First-principles data

When the (100) surface of VMoPt4 (space group C2/m) (8.4 Å film) is calculated with DFT-PBE, the work function Φ is 5.30 eV.